Simulation summary

amorphous Al2O3 on amorphous In3GaZn2O8, O atom (bonded to 3 Al at 1.79 to 1.85 Å; 2.6 Å from the defect's centre; 3.0 Å into the amorphous Al2O3 from the interface) at an O vacancy (charge +2; 2.1 Å into the amorphous Al2O3 from the interface) in a stack
functional: HSE06 ΔSCF
remark: atoms' shifts narrowly missed their lab check; one small model of the interface; includes a wider rearrangement of the stack; atoms move off their sites
core-level O 1s binding-energy shift (relative to the same atom without the defect): 1.35 eV

CsCl-type RuAl Σ3 (111)[1-10] symmetric tilt boundary with Mg replacing Al, solute coverage of 1.62 nm⁻²
functional: RPBE
remark: not checked against measurements
segregation energy from the same sort of site in bulk RuAl (negative if bound) (most stable site): -0.96 eV

I loss from adsorbed Mo(NH2)I4 to give Mo(NH2)I3* and I* on β-Mo2N(001) with Mo/N termination
functional: optB88-vdW//rev-vdW-DF2
remark: the same calculation in rev-vdW-DF2 missed its lab check; close to its periodic image, so may depend on the cell's size; no saddle, as the path falls straight to the products
energy of the proposed path's top above the adsorbed reactant: 0.07 eV

Ni2Al3 [P-3m1], vacancy-mediated migration of Y, substitutional on the Al site, paired with an Al vacancy, chemical potentials limited by the elemental phases or spontaneous vacancy formation, competing compounds neglected
functional: optB86b-vdW on r²SCAN geometries
remark: the same calculation in r2SCAN missed its lab check; diffusion in real samples may be far faster
activation energy of diffusion with equilibrium vacancies (Ni-rich): 2.31 eV
activation energy of diffusion with equilibrium vacancies (Al-rich): 3.34 eV

clean AlSb(110), reaction Ga(C2H5)3(g) → Ga(C2H5)2* + C2H5* (dissociative adsorption; Ga(C2H5)2 goes to the Sb atom and C2H5 to the Al atom) at two bonded surface atoms (bare Al and bare Sb), 1.61 nm² cell
functional: r²SCAN+rVV10
Ga-Sb distance at the transition state (a bond that the reaction forms): 2.66 Å
C-Al distance at the transition state (a bond that the reaction forms): 2.06 Å
Ga-C distance at the transition state (a bond that the reaction breaks): 2.60 Å
lower bound on the transition state's imaginary frequency: 42 cm-1

one Nb atom on free-standing monolayer 1H-MoSe2 with a vacancy of one Mo and three of its Se neighbours (cut from the upper face)
functional: RPBE on r²SCAN+rVV10 geometries
remark: not checked against measurements; leaving the opening costs more
barrier to pass through the sheet from where it lands (from above): 0.01 eV
barrier to pass through the sheet from where it lands (from below): 0.29 eV

amorphous In-Ga-Zn oxide (In:Ga:Zn = 2:1:2), O atom (neighbours Zn at 1.95 Å (which has 4 O), Ga at 2.07 Å (5 O), In at 2.21 Å (6 O), In at 2.29 Å (6 O); 3.53 Å from the defect) at an O vacancy holding one H (charge +1; as H on metal; the missing O was bonded to 2 Ga and 1 Zn; nearest metals Ga at 1.7 Å, Zn at 2.1 Å, Ga at 2.8 Å, Zn at 2.9 Å and In at 3.4 Å)
functional: r²SCAN ΔSCF
remark: not checked against measurements; a learned potential made the glass; includes a lasting rearrangement of the glass; without the cell's charged background, about 0.2 eV higher per unit of positive charge
core-level O 1s binding-energy shift (relative to its element's mean in the defect-free film): 0.13 eV

the reaction RhCp(CO)2* → RhCp(CO)* + CO* on Rh(211) precovered with 7.9 O per nm², 1.78 nm² cell
functional: rev-vdW-DF2
remark: this method missed its lab check on clean surfaces' barriers; the barrier may be too high, as the path starts above the reactants' lowest state; the layer rearranges into a higher form than its reference, and a lower one may exist
energy of the transition state relative to the gas-phase reactant: -1.61 eV
energy of the transition state less that on the clean surface, both relative to the gas: 3.00 eV

(0001) face of beta-Si3N4 carrying 6.0 NH2 sites and 6.0 NH sites per nm², band of the Si-N stretch of NH2 bonded to Si (2 modes per cell) at the reacting site before the step N-H* + SiMe3Cl → N-SiMe3* + HCl, cell area 1.5 nm²
functional: PBEsol
mean length of the stretching bonds: 1.732 Å

substitutional indium (In_Hf) near the interface in an amorphous HfO2-on-In3GaZn2O8 stack, both layers amorphous, within a-HfO2, 2.1 Å beyond interface 1, first shell of 8 O
functional: HSE06
remark: one site in one model
net spin moment (charge state +1): 0.00 μB
length of the In atom's shortest bond, to O (charge state +1): 2.032 Å
intrinsic atomic orbital (IAO) charge of the In atom (charge state +1): 1.13 e

RuO2/o-Hf0.5Zr0.5O2/RuO2 stack in short circuit ((001)-oriented Pca2_1 film, O-terminated (100) electrodes), 10 cation planes thick, ordered alloy, rutile RuO2 strained to fit the film, abrupt single-domain model, polarization counted from cubic fluorite, at the interface that the polarization points away from
functional: r²SCAN+rVV10
remark: not checked against measurements; the film reconstructed here
areal density of contacts from the film's Hf to the electrode's Ru: 6.3 per nm²
shortest length of contacts from the film's Hf to the electrode's Ru: 3.06 Å
mean length of contacts from the film's Hf to the electrode's Ru: 3.21 Å

bare Cu(111) surface, C atom (in C6H5CoO; bonded to H, 2 C and Co; one of 5 alike) of the adsorbed product of the step CoCp(CO)2 → Co(C5H5)(CO)* + CO*, coverage = 1.14/nm2
functional: PBEsol ΔSCF on r²SCAN+rVV10 geometries
remark: not checked against measurements; not fully relaxed in its magnetic state; the product may have lower forms
core-level C 1s binding-energy shift (relative to C bonded to H, 2 C and Co in gaseous CoCp(CO)2, after adding the adsorbate-free surface's work function): -1.73 eV

amorphous HfO2/monolayer WS2 stack, O atom (bonded to 1 O at 1.44 Å and 1 Hf at 2.02 Å with an angle of 107°; 0.0 Å from the defect's centre; 2.5 Å into the amorphous HfO2 from the interface) at an O dangling bond (backed by one Hf) (charge +1; 2.5 Å into the amorphous HfO2 from the interface) in a stack
functional: HSE06 on HSE06+D3(BJ) geometries
remark: one small model of the interface; atoms move off their sites
intrinsic-atomic-orbital (IAO) charge of O (ground state): -0.44 e

reaction TiCpCl3* → TiCl3* + (Cp)* on Al-terminated Al3Ti(110) precovered with 7.1 CH3 per nm², surface cell area 1.4 nm²
functional: harmonic transition-state theory on rev-vdW-DF2
remark: this method missed its lab check on clean surfaces' barriers; an adsorbed state may be short-lived; the layer has a lower arrangement that the search missed; the program warned about an electronic state; the layer rearranges into a lower form than its reference; the search may have missed a lower arrangement of the layer; the layer is metastable; only an estimate, as no saddle converged; may be too fast, as any rise to the separated fragments isn't counted
log10 of the forward rate constant in s⁻¹ (200 °C): -24.0
log10 of the forward rate constant in s⁻¹ (300 °C): -17.4
log10 of the forward rate constant in s⁻¹ (400 °C): -12.9

third first-order saddle point for HF2⁻-induced rupture of the Si-Si bond in a SiH(SiH3)2-SiH3 cluster representing silicon, in aqueous solution, 2 further explicit waters, etchant at 1 mol/L, associative path; at this point: H transfer
functional: ωB97M-V/SMD//B3LYP-D4
Si-Si Wiberg bond order (bond to the leaving group): 0.05
intrinsic atomic orbital charge on the central Si: 0.67 e
intrinsic atomic orbital charge on the leaving Si: 0.06 e

intermediate in the aqueous cleavage of the Si-N bond of Si(NHSiH3)(OH)2-NHSiH3 (a cluster model of silicon nitride) by H2F3⁻, 3 further explicit waters, etchant at 1 mol/L, associative path; at this point: adduct
functional: ωB97M-V/SMD//B3LYP-D4
Si-N Wiberg bond order (bond to the leaving group): 0.41
intrinsic atomic orbital charge on the central Si: 1.84 e
intrinsic atomic orbital charge on the leaving N: -0.95 e
Si-F Wiberg bond order (new bond): 0.48

Bi-doped ZnO (P63mc, 6.25% of Zn sites substituted, 2.6×10²¹ cm⁻³), periodic dopants in the neutral charge state, lattice vectors of the r2SCAN-relaxed undoped host, spin-orbit effects omitted
functional: HSE06 on r²SCAN geometries
remark: this method missed its lab check
optical effective mass along c (undoped host with as many electrons in rigid bands): 0.538 m_e
optical effective mass perpendicular to c (undoped host with as many electrons in rigid bands): 0.557 m_e

the reaction AlCl2F* → AlCl2* + F* on Al/Ir-terminated IrAl(110) precovered with 11.7 F per nm², 1.02 nm² cell
functional: optB88-vdW//rev-vdW-DF2
remark: the same calculation in rev-vdW-DF2 missed its lab check on clean surfaces' barriers; the layer has a lower arrangement that the search missed; the surface itself rearranges; the layer rearranges into a higher form than its reference, and a lower one may exist; may include a further rebuilding of the surface; any barrier to entering the layer is left out; only an estimate, as no saddle converged
energy of the transition state relative to the gas-phase reactant: -0.17 eV

monoclinic HfO2 [P21/c], Ti on Hf's site next to interstitial N, net spin 1 μB at charge 0 and 0 μB at charge -1
functional: DD-r²SCAN
remark: one charge is never the lowest (negative U); the host also self-traps holes; such barriers missed their lab check, and real ones can be far lower
Marcus capture barrier (hole capture at charge -1): 0.34 eV

clean silicon (001) 2×1 surface under an equibiaxial in-plane strain of +1.5%, neutral Al atom on Si's site, 2.44 nm² surface cell
functional: r²SCAN+rVV10
remark: this method missed its lab check; a bare dimer is flat rather than buckled in some state; includes a rearrangement of the surface; may include the trapping of the dopant's carrier; on this stretched face a flat dimer may be lower
segregation energy from the ninth atomic layer to the fourth atomic layer (under a dimer row) (negative if favourable): -0.30 eV

diamond cubic Si [Fd-3m], C on a lattice site neighboring C on a lattice site, net spin moment: 1 μB for charge -1, 0 μB for charge -2
functional: DD-r²SCAN
remark: the pair isn't bound at some charges; such barriers missed their lab check, and real ones can be far lower
classical capture barrier from the configuration-coordinate curves (electron capture at charge -1): 0.01 eV
Marcus capture barrier (electron capture at charge -1): 0.01 eV
Marcus capture barrier (hole capture at charge -2): 1.52 eV

F-terminated m-ZrO2(-111) (18.0 F nm⁻²), reaction Zr(THF)* + THF(g) → Zr(THF)2* at a top Zr atom (originally bonded to 6 F; already out on the surface, 6.4 Å from its lattice site), for a reconstructed variant of the surface, lateral cell area 1.33 nm²
functional: RPBE//r²SCAN+rVV10
remark: not checked against measurements; includes a rearrangement of the surface; the last uptake includes an O atom's return to its site; the surface has many rebuilt forms, and lower ones may exist; the surface is metastable, as it has a lower form
reaction energy of the ligand's uptake: -0.39 eV

hexagonal La2O3 [P-3m1], N dopant on an O site neighboring a N dopant on an O site, charge +3, spin 1/2, on the O site with 4 La at a mean 2.39 Å and the O site with 4 La at a mean 2.39 Å, about Ci symmetry, nucleus: N with 1 N at 1.18 Å and 4 La at 2.58 to 2.99 Å, part of the defect and with the most spin, mean of 2 alike
functional: r²SCAN on HSE06 geometries
quadrupole coupling eQVzz/h of ¹⁴N: 4.88 MHz
net spin on the atom (in its Voronoi cell): 0.401 electrons

amorphous In-Ga-Zn oxide (In:Ga:Zn = 10:1:1), O atom (bonded to 2 In and 1 Ga; 2.86 Å from the defect) at an O vacancy (charge +2; the missing O was bonded to 3 In and 1 Ga; nearest metals Ga at 2.2 Å, In at 2.3 Å, In at 2.8 Å and Ga at 3.9 Å)
functional: LAK on r²SCAN geometries
remark: such values missed their lab check; a learned potential made the glass; includes a lasting rearrangement of the glass
quadrupole coupling C_Q of ¹⁷O: 2.81 MHz